Simulation summary

1. gaseous Cu(acac)(NCMe), name: (acetonitrile)(acetylacetonato)copper: PBE0-D3(BJ)//ωB97X-D3(BJ) (remark: not checked against measurements; the ion is at best metastable) anion vertical detachment energy 1.15 eV